thiophene adsorbed on Si(100)-(2×1), with one Cl on each dimer atom, coverage 0.85 per nm², intact | HSE06-D3//r²SCAN+rVV10 (remark: not checked against measurements) | electronic adsorption energy ΔE_ads, exothermic negative -0.31 eV